Computed values

crystal & theory & remark & result \\
\hline
amorphous Hf51Al29Ta20 oxide & r²SCAN+rVV10 & a learned potential made the glass & harmonic specific heat at 100 K 0.128 kJ/(kg K); harmonic specific heat at 150 K 0.194 kJ/(kg K); harmonic specific heat at 200 K 0.248 kJ/(kg K); harmonic specific heat at 250 K 0.289 kJ/(kg K); harmonic specific heat at 300 K 0.321 kJ/(kg K); harmonic specific heat at 400 K 0.362 kJ/(kg K) \\
amorphous TiZrTaOx (Ti:Zr:Ta = 38:34:28) & r²SCAN+rVV10 & a learned potential made the glass & harmonic specific heat at 100 K 0.167 kJ/(kg K); harmonic specific heat at 150 K 0.260 kJ/(kg K); harmonic specific heat at 200 K 0.334 kJ/(kg K); harmonic specific heat at 250 K 0.389 kJ/(kg K); harmonic specific heat at 300 K 0.430 kJ/(kg K); harmonic specific heat at 400 K 0.483 kJ/(kg K) \\
amorphous W–Ta–B (58 at.% W, 15 at.% Ta and 27 at.% B) & r²SCAN & a learned potential made the glass & harmonic specific heat at 500 K 0.171 kJ/(kg K); harmonic specific heat at 600 K 0.174 kJ/(kg K) \\
amorphous WMo (atomic ratio W:Mo = 80:20) & r²SCAN & a learned potential made the glass; some cells are partly ordered & harmonic specific heat at 100 K 0.105 kJ/(kg K); harmonic specific heat at 150 K 0.126 kJ/(kg K); harmonic specific heat at 200 K 0.136 kJ/(kg K); harmonic specific heat at 250 K 0.141 kJ/(kg K); harmonic specific heat at 300 K 0.143 kJ/(kg K); harmonic specific heat at 400 K 0.146 kJ/(kg K) \\
amorphous HfTaLaOx (Hf:Ta:La = 40:35:25) & r²SCAN+rVV10 & a learned potential made the glass & harmonic specific heat at 100 K 0.129 kJ/(kg K); harmonic specific heat at 150 K 0.187 kJ/(kg K); harmonic specific heat at 200 K 0.231 kJ/(kg K); harmonic specific heat at 250 K 0.264 kJ/(kg K); harmonic specific heat at 300 K 0.288 kJ/(kg K); harmonic specific heat at 400 K 0.319 kJ/(kg K) \\
amorphous BLiSiOx (B:Li:Si = 60:25:15) & r²SCAN+rVV10 & a learned potential made the glass & harmonic specific heat at 100 K 0.340 kJ/(kg K); harmonic specific heat at 150 K 0.527 kJ/(kg K); harmonic specific heat at 200 K 0.692 kJ/(kg K); harmonic specific heat at 250 K 0.834 kJ/(kg K); harmonic specific heat at 300 K 0.956 kJ/(kg K); harmonic specific heat at 400 K 1.15 kJ/(kg K) \\
amorphous Si-Sr-O-N (cation ratio Si:Sr = 70:30, N/(N+O) = 0.67) & r²SCAN+rVV10 & a learned potential made the glass & harmonic specific heat at 100 K 0.207 kJ/(kg K); harmonic specific heat at 150 K 0.317 kJ/(kg K); harmonic specific heat at 200 K 0.410 kJ/(kg K); harmonic specific heat at 250 K 0.489 kJ/(kg K); harmonic specific heat at 300 K 0.554 kJ/(kg K); harmonic specific heat at 400 K 0.650 kJ/(kg K) \\
amorphous Zr–Mo (51 at.% Zr and 49 at.% Mo) & r²SCAN & a learned potential made the glass & harmonic specific heat at 100 K 0.186 kJ/(kg K); harmonic specific heat at 150 K 0.225 kJ/(kg K); harmonic specific heat at 200 K 0.242 kJ/(kg K); harmonic specific heat at 250 K 0.250 kJ/(kg K); harmonic specific heat at 300 K 0.255 kJ/(kg K); harmonic specific heat at 400 K 0.260 kJ/(kg K) \\
amorphous Co–Ta–P (71 at.% Co, 18 at.% Ta and 11 at.% P) & r²SCAN & a learned potential made the glass & harmonic specific heat at 500 K 0.310 kJ/(kg K); harmonic specific heat at 600 K 0.313 kJ/(kg K) \\
amorphous Sn-Ga-In-O (cation ratio Sn:Ga:In = 38:32:30) & r²SCAN+rVV10 & a learned potential made the glass & harmonic specific heat at 500 K 0.465 kJ/(kg K); harmonic specific heat at 600 K 0.481 kJ/(kg K) \\
amorphous InSnMgOx (In:Sn:Mg = 66:20:14) & r²SCAN+rVV10 & a learned potential made the glass & harmonic specific heat at 500 K 0.449 kJ/(kg K); harmonic specific heat at 600 K 0.462 kJ/(kg K) \\
amorphous Ta–N (71 at.% Ta and 29 at.% N) & r²SCAN & a learned potential made the glass; some cells are partly ordered & harmonic specific heat at 100 K 0.102 kJ/(kg K); harmonic specific heat at 150 K 0.127 kJ/(kg K); harmonic specific heat at 200 K 0.143 kJ/(kg K); harmonic specific heat at 250 K 0.154 kJ/(kg K); harmonic specific heat at 300 K 0.162 kJ/(kg K); harmonic specific heat at 400 K 0.172 kJ/(kg K) \\
amorphous Ti40Al35C25 & r²SCAN & a learned potential made the glass & harmonic specific heat at 500 K 0.725 kJ/(kg K); harmonic specific heat at 600 K 0.743 kJ/(kg K) \\
amorphous Si-Zr-O-N (cation ratio Si:Zr = 89:11, N/(N+O) = 0.2) & r²SCAN+rVV10 & a learned potential made the glass & harmonic specific heat at 500 K 0.876 kJ/(kg K); harmonic specific heat at 600 K 0.933 kJ/(kg K) \\
amorphous W–Si (68 at.% W and 32 at.% Si) & r²SCAN & a learned potential made the glass & harmonic specific heat at 100 K 0.107 kJ/(kg K); harmonic specific heat at 150 K 0.135 kJ/(kg K); harmonic specific heat at 200 K 0.152 kJ/(kg K); harmonic specific heat at 250 K 0.162 kJ/(kg K); harmonic specific heat at 300 K 0.169 kJ/(kg K); harmonic specific heat at 400 K 0.176 kJ/(kg K) \\
amorphous YZrHfOx (Y:Zr:Hf = 43:43:14) & r²SCAN+rVV10 & a learned potential made the glass & harmonic specific heat at 500 K 0.480 kJ/(kg K); harmonic specific heat at 600 K 0.494 kJ/(kg K) \\
amorphous titanium tellurium oxide (Ti₀.₂₉Te₀.₇₁O₂) & r²SCAN+rVV10 & a learned potential made the glass & harmonic specific heat at 100 K 0.192 kJ/(kg K); harmonic specific heat at 150 K 0.276 kJ/(kg K); harmonic specific heat at 200 K 0.339 kJ/(kg K); harmonic specific heat at 250 K 0.386 kJ/(kg K); harmonic specific heat at 300 K 0.421 kJ/(kg K); harmonic specific heat at 400 K 0.466 kJ/(kg K) \\
amorphous hafnium zirconium titanium oxide (Hf₀.₄₇Zr₀.₄Ti₀.₁₃O₂) & r²SCAN+rVV10 & a learned potential made the glass & harmonic specific heat at 100 K 0.139 kJ/(kg K); harmonic specific heat at 150 K 0.216 kJ/(kg K); harmonic specific heat at 200 K 0.277 kJ/(kg K); harmonic specific heat at 250 K 0.322 kJ/(kg K); harmonic specific heat at 300 K 0.355 kJ/(kg K); harmonic specific heat at 400 K 0.397 kJ/(kg K) \\
amorphous Ta31Ti31Bi17Te21 oxide & r²SCAN+rVV10 & a learned potential made the glass & harmonic specific heat at 100 K 0.155 kJ/(kg K); harmonic specific heat at 150 K 0.225 kJ/(kg K); harmonic specific heat at 200 K 0.278 kJ/(kg K); harmonic specific heat at 250 K 0.318 kJ/(kg K); harmonic specific heat at 300 K 0.348 kJ/(kg K); harmonic specific heat at 400 K 0.387 kJ/(kg K) \\
amorphous Ta80P20 & r²SCAN & a learned potential made the glass & harmonic specific heat at 100 K 0.109 kJ/(kg K); harmonic specific heat at 150 K 0.132 kJ/(kg K); harmonic specific heat at 200 K 0.144 kJ/(kg K); harmonic specific heat at 250 K 0.150 kJ/(kg K); harmonic specific heat at 300 K 0.154 kJ/(kg K); harmonic specific heat at 400 K 0.159 kJ/(kg K) \\
amorphous Si-Mg-B-O-N (cation ratio Si:Mg:B = 54:40:6, N/(N+O) = 0.35) & r²SCAN+rVV10 & a learned potential made the glass & harmonic specific heat at 500 K 1.02 kJ/(kg K); harmonic specific heat at 600 K 1.08 kJ/(kg K) \\
amorphous BiTiTeOx (Bi:Ti:Te = 34:7:59) & r²SCAN+rVV10 & a learned potential made the glass & harmonic specific heat at 100 K 0.165 kJ/(kg K); harmonic specific heat at 150 K 0.222 kJ/(kg K); harmonic specific heat at 200 K 0.263 kJ/(kg K); harmonic specific heat at 250 K 0.293 kJ/(kg K); harmonic specific heat at 300 K 0.316 kJ/(kg K); harmonic specific heat at 400 K 0.344 kJ/(kg K) \\
amorphous Zr70Si16Ta14 & r²SCAN & a learned potential made the glass & harmonic specific heat at 500 K 0.261 kJ/(kg K); harmonic specific heat at 600 K 0.262 kJ/(kg K) \\
amorphous AlNbMgHfOx (Al:Nb:Mg:Hf = 38:30:18:14) & r²SCAN+rVV10 & a learned potential made the glass & harmonic specific heat at 100 K 0.185 kJ/(kg K); harmonic specific heat at 150 K 0.295 kJ/(kg K); harmonic specific heat at 200 K 0.385 kJ/(kg K); harmonic specific heat at 250 K 0.456 kJ/(kg K); harmonic specific heat at 300 K 0.510 kJ/(kg K); harmonic specific heat at 400 K 0.581 kJ/(kg K) \\
amorphous Ga-Sn-In-O (cation ratio Ga:Sn:In = 40:33:27) & r²SCAN+rVV10 & a learned potential made the glass & harmonic specific heat at 500 K 0.476 kJ/(kg K); harmonic specific heat at 600 K 0.492 kJ/(kg K) \\
amorphous Si–Te–Se (17 at.% Si, 56 at.% Te and 27 at.% Se) & r²SCAN+rVV10 & a learned potential made the glass & harmonic specific heat at 100 K 0.183 kJ/(kg K); harmonic specific heat at 150 K 0.210 kJ/(kg K); harmonic specific heat at 200 K 0.225 kJ/(kg K); harmonic specific heat at 250 K 0.234 kJ/(kg K); harmonic specific heat at 300 K 0.240 kJ/(kg K); harmonic specific heat at 400 K 0.246 kJ/(kg K) \\
amorphous silicon strontium oxide (Sr/(Si+Sr) = 0.16) & r²SCAN+rVV10 & a learned potential made the glass & harmonic specific heat at 500 K 0.842 kJ/(kg K); harmonic specific heat at 600 K 0.894 kJ/(kg K) \\
amorphous Fe–B–C (81 at.% Fe, 10 at.% B and 9 at.% C) & r²SCAN & a learned potential made the glass & harmonic specific heat at 500 K 0.497 kJ/(kg K); harmonic specific heat at 600 K 0.505 kJ/(kg K) \\
amorphous AlBSiOx (Al:B:Si = 38:37:25) & r²SCAN+rVV10 & a learned potential made the glass & harmonic specific heat at 500 K 1.07 kJ/(kg K); harmonic specific heat at 600 K 1.14 kJ/(kg K) \\
amorphous GeNbTiOx (Ge:Nb:Ti = 63:29:8) & r²SCAN+rVV10 & a learned potential made the glass; the cells have voids & harmonic specific heat at 100 K 0.216 kJ/(kg K); harmonic specific heat at 150 K 0.317 kJ/(kg K); harmonic specific heat at 200 K 0.395 kJ/(kg K); harmonic specific heat at 250 K 0.456 kJ/(kg K); harmonic specific heat at 300 K 0.504 kJ/(kg K); harmonic specific heat at 400 K 0.569 kJ/(kg K) \\
amorphous W76Al18Nb6 & r²SCAN & a learned potential made the glass; some cells are partly ordered & harmonic specific heat at 100 K 0.107 kJ/(kg K); harmonic specific heat at 150 K 0.132 kJ/(kg K); harmonic specific heat at 200 K 0.145 kJ/(kg K); harmonic specific heat at 250 K 0.152 kJ/(kg K); harmonic specific heat at 300 K 0.156 kJ/(kg K); harmonic specific heat at 400 K 0.160 kJ/(kg K) \\
amorphous ZrTiLaOx (Zr:Ti:La = 50:30:20) & r²SCAN+rVV10 & a learned potential made the glass & harmonic specific heat at 500 K 0.549 kJ/(kg K); harmonic specific heat at 600 K 0.567 kJ/(kg K) \\